Computed values

formula & space group & method & result \\
\hline
NaIrS$_{2}$ & P-3m1, trigonal & Boltzmann equation in r2SCAN & r2SCAN BTE coherent share of κ$_{lat}$ at 300 K 0.0 %; direction-averaged lattice contribution to the thermal conductivity at 300 K from Boltzmann transport theory at the r2SCAN level 15.54 W/(m K); lattice thermal conductivity anisotropy κ$_{max}$/κ$_{min}$ at 300 K (r2SCAN) 8.4; minimum over directions of the r2SCAN lattice thermal conductivity (LTC) at 300 K 2.61 W/(m K); mean phonon Γ/ω (r2SCAN, 300 K) 1.2 % \\
Li$_{4}$TiGeO$_{6}$ & C2/m, monoclinic & Boltzmann equation in r2SCAN & r2SCAN BTE coherent share of κ$_{lat}$ at 300 K 21 %; r²SCAN-calculated mean κ$_{ph}$ at 300 K 4.1 W/(m K); κ$_{L}$ anisotropy (max/min) at 300 K from the r²SCAN phonon BTE 1.85; 300 K lattice thermal conductivity (LTC) in the lowest-κ direction from r2SCAN Boltzmann transport calculations 2.65 W/(m K); mean relative phonon linewidth at 300 K (BTE, r2SCAN) 4.5 % \\
CuTh$_{2}$(PO$_{4}$)$_{3}$ & C2/c, monoclinic & Boltzmann equation in r2SCAN & r2SCAN BTE coherent share of κ$_{lat}$ at 300 K 34 %; direction-averaged lattice contribution to the thermal conductivity at 300 K from Boltzmann transport theory at the r2SCAN level 1.36 W/(m K); lattice thermal conductivity anisotropy κ$_{max}$/κ$_{min}$ at 300 K (r2SCAN) 1.2; minimum over directions of the r2SCAN lattice thermal conductivity (LTC) at 300 K 1.20 W/(m K); mean phonon Γ/ω (r2SCAN, 300 K) 3.7 % \\
NaBC & P6$_{3}$/mmc, hexagonal & r2SCAN & r2SCAN BTE coherent share of κ$_{lat}$ at 300 K 0.0 %; κ$_{L}$ anisotropy (max/min) at 300 K from the r²SCAN phonon BTE 4.31; 300 K lattice thermal conductivity (LTC) in the lowest-κ direction from r2SCAN Boltzmann transport calculations 26.61 W/(m K); mean relative phonon linewidth at 300 K (BTE, r2SCAN) 0.6 %; largest principal value of the r2SCAN BTE lattice thermal conductivity tensor at 300 K 114.84 W/(m K); mean free path above which phonons carry half of the heat at 300 K (Boltzmann transport, r²SCAN) 52.8 nm \\